DFT results

A substitutional Sb impurity at the La site (Sb_La) in hexagonal La2O3 (charge +1, spin 1/2, about C3v symmetry, nucleus: La with 7 O at 2.38 to 2.78 Å, 5.3 Å from the atom with the most spin, mean of 3 alike) was studied in PBEsol on HSE06 geometries (remark: this charge is never the stable one; the isotropic part lacks core polarization), where its A_iso(¹³⁹La) equals 10.8 MHz and its ¹³⁹La dipolar hyperfine term A_dip (A∥ = A_iso + 2A_dip) equals 0.35 MHz.